Simulation summary

BaSr2CdGe4Si (Cm) by LDA (remark: doubtful: it includes the strain energy of another functional's geometry) => energy of mixing from Sr3CdGe4Si and Ba3CdGe4Si in the Cm structure 13.54 meV/atom